Simulation summary

Q: What does DFT (LDA) give for K2TaNbO6 (P4mm)?
A: The calculated lowest direct bandgap is 1.940 eV.

As measured, unstrained SnO2 (tetragonal, P42/mnm) has a band gap of 3.6 eV.
Task: estimate the GW (G0W0 from PBE) result for tin dioxide (SnO2) (P6_3mc) (+4.5% (0001) biaxial strain).
Answer: calculated lowest direct bandgap 1.077 eV